First-principles data

Hf3Sc3Rh4In6 (space group Amm2) by PBEsol -> formation enthalpy -0.7 eV per atom
SiCoGe (space group Pnma) by r2SCAN -> formation enthalpy 0.0 eV per atom
Hf2TiGe (space group Cmcm) by WC (remark: doubtful: it includes the strain energy of another functional's geometry) -> formation enthalpy -0.3 eV per atom
Ga3Al4As6Sb (space group Imm2) by r2SCAN -> formation enthalpy -0.5 eV per atom
barium titanate (space group Amm2) by PBEsol -> formation enthalpy -3.2 eV per atom; vs measured: BaTiO3 (P4mm): formation enthalpy = -3.424 eV/atom
LiH3N3C3S3Cl (space group R3m) by LDA -> formation enthalpy -0.4 eV per atom
MgGa2SiN4 (space group I-42m) by SevenNet-0 (machine-learned potential) -> formation enthalpy -0.9 eV per atom
Hg4STe3 (space group P-43m) by SevenNet-l3i5+D3(BJ) (machine-learned potential) -> formation enthalpy -0.1 eV per atom
ZrSeTe (space group P1) by PET-OMat-S (machine-learned potential) (remark: doubtful: it includes the strain energy of another functional's geometry) -> formation enthalpy -1.1 eV per atom
TiSnTaSe6 (space group P3m1) by r2SCAN (remark: doubtful: it includes the strain energy of another functional's geometry) -> formation enthalpy -0.8 eV per atom
Nb3TaCo4 (space group P4/mmm) by MS-PBEl (remark: doubtful: it includes the strain energy of another functional's geometry) -> formation enthalpy -0.2 eV per atom
LuGe3O6H3 (space group R3m) by PBEsol -> formation enthalpy -1.4 eV per atom
Co5PdNi2 (space group R3m) by SevenNet-l3i5 (machine-learned potential) -> formation enthalpy 0.0 eV per atom
Co6AlGaSi4 (space group P6/mmm) by LDA (remark: doubtful: it includes the strain energy of another functional's geometry) -> formation enthalpy -0.5 eV per atom
ScIrTiSi2 (space group C2/m) by PET-OMat-S (machine-learned potential) -> formation enthalpy -0.9 eV per atom
Ti2MoCu (space group Fm-3m) by AM05 (remark: doubtful: it includes the strain energy of another functional's geometry) -> formation enthalpy -0.1 eV per atom
Zn2GeSiN4 (space group I-42m) by RPA@r2SCAN -> formation enthalpy -0.6 eV per atom
FeCoPtAu5 (space group Pmm2) by r2SCAN (remark: doubtful: it includes the strain energy of another functional's geometry) -> formation enthalpy 0.1 eV per atom
TiCu3 (space group Pm-3m) by PBEsol -> formation enthalpy 0.1 eV per atom
Ag2TaPO6 (space group C2/m) by HSE06 -> formation enthalpy -2.0 eV per atom
Pd2Li13 (space group P-1) by PET-OMat-S (machine-learned potential) -> formation enthalpy -0.2 eV per atom
TiCrN (space group P4/nmm) by r2SCAN -> formation enthalpy -1.2 eV per atom
MgMnRu4Ga2 (space group Immm) by PBEsol -> formation enthalpy -0.2 eV per atom
MgZn3Hf4N8 (space group C2) by r2SCAN -> formation enthalpy -1.3 eV per atom
Fe6BGe2 (space group P-62m) by PBEsol -> formation enthalpy -0.2 eV per atom
Fe3CuO (space group Pm-3m) by r2SCAN -> formation enthalpy -0.1 eV per atom
PbSn2ZnTe4 (space group P4mm) by SOGGA -> formation enthalpy -0.2 eV per atom
PtIn2GeO6 (space group R3) by vdW-DF2 -> formation enthalpy -1.3 eV per atom
CuSiP2 (space group Ima2) by r2SCAN -> formation enthalpy -0.2 eV per atom
LaRuC2 (space group P41) by r2SCAN -> formation enthalpy -0.3 eV per atom
La3FeInS7 (space group P63) by PET-OMat-S (machine-learned potential) (remark: not the ground state) -> formation enthalpy -1.5 eV per atom
Pd2Cu3Au3 (space group P2/m) by r2SCAN -> formation enthalpy 0.0 eV per atom